Simulation summary

- MgCu2-type NdPt$_2$ (100) deposited on orthorhombic SrSnO$_3$ (101), fit 3: r2SCAN+rVV10 shortest nearest-neighbor distance across the interface 2.35 Å, interface dipole potential step ΔV -0.130 eV
- Mn5Si3-type Y$_5$Si$_3$ (0001) deposited on trigonal La$_2$O$_2$S (0001): r2SCAN+rVV10 shortest nearest-neighbor distance across the interface 2.20 Å, interface dipole potential step ΔV 1.19 eV